Simulation summary

Crystal, Space group, Case, Theory, Remark, Result
"Si(110), with one H on each top Si atom", -, "reaction aniline → NHPh* + H* (by N-H scission, opening one of the surface's Si-Si bonds), 1.25 nm² cell", r²SCAN+rVV10, this method missed its lab check on barriers, "ETS − EIS, with the adsorbed state as initial state (IS) 1.58 eV; ETS − E(separated reactants) 1.10 eV"
gaseous C2H3F⁺, -, "doublet, cation of: fluoroethylene", ωB97X-D3(BJ), -, minimum C-H bond length 1.086 angstrom; length of the longest C–H bond 1.091 angstrom; R_C–C 1.407 angstrom; C–F bond length 1.269 angstrom
VN, P-6m2, Co on V's site, RPBE on r²SCAN geometries, not checked against measurements, solution energy of Co relative to bulk Co and bulk V 3.30 eV
subsurface interstitial H in stepped Ru(10-15), -, "H: 1.0 at./nm², strongest-binding site ≤ 2.15 Å deep", BEEF-vdW on rescaled rev-vdW-DF2 geometries, the same calculation in rev-vdW-DF2 missed its lab check on pure metals, reaction energy ΔE for 1/2 H2(g) → absorbed H (ΔE < 0 exothermic) 0.50 eV; energy relative to adsorbed H 0.98 eV
wurtzite GaN, P63mc, "Fe on Ga's site next to a vacancy of Ga, charge -3, spin 5/2, about C1 symmetry, nucleus: Fe with 4 N at 1.83 to 2.03 Å, part of the defect and with the most spin", DD-PBE0 on HSE06 geometries, "transition-metal guests' couplings missed their lab check; the orbital term is left out, and may be large", isotropic hyperfine constant a of iron-57 -11.9 MHz; anisotropic ⁵⁷Fe hyperfine coupling constant b (A∥ = a + 2b) 0.58 MHz
the gas-phase reaction Ti(GeH3)Cl3 → TiCl3 + GeH3, -, -, a collision-limit estimate on r²SCAN-D4//PBE0-D3(BJ), not checked against measurements, log10 of an upper bound on the high-pressure rate constant in s⁻¹ at 200 °C -0.6; log10 of an upper bound on the high-pressure rate constant in s⁻¹ at 300 °C 2.6; log10 of an upper bound on the high-pressure rate constant in s⁻¹ at 400 °C 4.9
cleavage of the Si-N bond in Si(OH)3-NH2 (a Si3N4 model cluster) by aqueous F⁻, -, "1 further explicit water, etchant at 1 mol/L, associative path", ωB97M-V/C-PCM//B3LYP-D4, "this method missed its lab check; with so few waters the separated reactants lie too high, so the etchant seems too reactive", "Gibbs free energy of the reactant complex relative to the separated reactants at 25 °C -12.3 kJ/mol; activation free energy from the separated reactants to the first transition state (Si–F bond formation) at 25 °C 11.6 kJ/mol; Gibbs free energy of the first intermediate (adduct) relative to the separated reactants at 25 °C 0.5 kJ/mol; ΔG(separated reactants → TS2) at 25 °C (H transfer) 19.3 kJ/mol; ΔG(IM2) relative to isolated reactants (adduct, T = 25 °C) 17.3 kJ/mol; ΔG(INT3, adduct) vs. separated reactants at 25 °C 11.6 kJ/mol"
a free-standing (100) film of 6 cation layers cut from monoclinic (P21/c) Hf0.5Zr0.5O2, -, "Hf and Zr in alternate planes, with 1 × (O replaced by 2 Cl) on each face per 27 Å² cell", LDA on r²SCAN+rVV10 geometries, not checked against measurements, "surface energy per unit area (mean of both faces, relative to the crystal and free HCl and H2O at 0 K) 0.98 J/m^2; relative energy (references: monoclinic P21/c bulk, free HCl and free H2O, 0 K) 279.0 meV per cation; E(products) − E(reactants) per O replaced by 2 Cl when the clean slab reacts with HCl and liberates H2O -1.610 eV; abs(E_vac(top face) − E_vac(bottom face)) 0.00 eV"
amorphous In-Zn-O with In:Zn = 2:1, -, "O atom (neighbours In at 2.08 Å (which has 6 O), In at 2.10 Å (5 O), In at 2.14 Å (5 O); 2.88 Å from the defect) at an O vacancy (charge 0; the missing O was bonded to 3 In; nearest metals In at 1.6 Å, In at 2.0 Å, In at 2.3 Å, In at 3.6 Å and In at 3.6 Å)", HSE06 ΔSCF on r²SCAN geometries, not checked against measurements; a learned potential made the glass; it may ionize in a larger cell, O 1s binding energy relative to the average for oxygen in the defect-free film -0.20 eV
"SiClI3 on Ni-terminated δ-Ni2Si(100), axes b < a < c", -, -, rev-vdW-DF2, "some starts fell apart, so it may be short-lived", change in zero-point energy upon adsorption 0.01 eV; total net Bader charge summed over the adsorbate atoms 0.05 e; ΔΦ_ads at an area of 1.05 nm² per adsorbate -0.44 eV; highest harmonic wavenumber of the adsorbate 521 1/cm
bare Co(0001), -, "reaction Ru(tmm)(CO)3 → Ru(tmm)(CO)2* + CO* (Ru(tmm)(CO)3 = tricarbonyl(trimethylenemethane)ruthenium) at a full inhibitor layer of (dimethylamino)trimethylsilane (bound by SiMe3(NMe2) → SiC5H14N* + ½ H2; 2.0 per nm²), less one molecule per cell,, 1.47 nm² cell", rev-vdW-DF2//r²SCAN+rVV10, "not checked against measurements; from a constrained structure, not a true saddle", "ETS − E(separated reactants) -2.56 eV; ETS − EIS, with the adsorbed state as initial state (IS) 0.29 eV; increase in TS energy caused by the inhibitor, relative to the uninhibited surface, each at its best site -0.15 eV"
OH-terminated amorphous Ta2O5 (4.7 OH nm⁻²), -, "reaction O-H* + MoO2Cl2 → O-MoO2Cl* + HCl at a full inhibitor layer of aniline (bound by aniline + OH* → C6H6N* + H2O; 3.9 per nm²), less one molecule per cell,, 1.27 nm² supercell", rev-vdW-DF2//r²SCAN+rVV10, not checked against measurements; one patch of a glass that a learned potential made; the slab has a lower form, "ETS − E(separated reactants) 0.15 eV; ETS − EIS, with the adsorbed state as initial state (IS) 0.62 eV; increase in TS energy caused by the inhibitor, relative to the uninhibited surface, each at its best site 1.29 eV; reaction energy to the adsorbed products, relative to the separated reactants -0.36 eV; overall energy change of reaction from isolated reactants to isolated products -0.15 eV"